With r²SCAN, we obtain for In6Co5 (Immm, No. 71) a shear modulus of 59.3 GPa, a Young's modulus of 148 GPa, a Poisson ratio of 0.25, a density of 9.05 g/cm³, a hydrostatic bulk modulus of 98.9 GPa and a universal anisotropy index of 0.20.